Calculated properties

crystal; case; theory; remark; log10 of the rate of crossing the barrier in s⁻¹ (from the gas at 1 Torr, per free site, 25 °C); log10 of the rate of crossing the barrier in s⁻¹ (from the gas at 1 Torr, per free site, 250 °C); log10 of the rate of crossing the barrier in s⁻¹ (from the gas at 1 Torr, per free site, 600 °C); log10 of the rate constant of crossing the barrier in s⁻¹ (from the adsorbed state, 25 °C); log10 of the rate constant of crossing the barrier in s⁻¹ (from the adsorbed state, 250 °C); log10 of the rate constant of crossing the barrier in s⁻¹ (from the adsorbed state, 600 °C)
amorphous SiO2 surface with 4.1 fluorine atoms per square nanometer; "etch step (*O)2SiF2 + FNO(g) → (*O)SiF3 + *ONO (FNO breaking the Si-O back bond; once the site has reacted with 1 HF), fourfold-coordinated Si, initially 1.56/1.57 Å from its F neighbors and 1.60/1.60 Å from its O neighbors, 1.60 Å bond dissociates, 1.45 nm² simulation cell"; transition-state theory on HSE06-D3(BJ)//r2SCAN+rVV10 with a CCSD(T) cluster correction; "r2SCAN+rVV10 missed its lab check on barriers; a lower path may exist; one patch of a glass that a learned potential made; one site of one small amorphous model; the surface is metastable, as it has a lower form"; -1.8; -0.8; 0.0; 4.8; 7.5; 8.9